Simulation summary

Crystal	Space group	Functional	Result
Ti4O7	P1	r²SCAN+U	largest atomic moment 0.62 μB; magnetisation 0.00 T; lead of parallel spins over the best other order -2 meV per magnetic atom
Na3NbO4	C2/c	HSE06	theoretical least direct gap 5.71 eV
RbSbO2	C2/c	r²SCAN+rVV10	formation energy -1.68 eV/atom
CsIn2SbAs	R-3m	r²SCAN+rVV10	magnetic moment 0.00 μB/atom